Calculated properties

Calculations on LaCuSb in No. 109 with MS-PBEl yield an energy of formation of -0.8 eV/atom.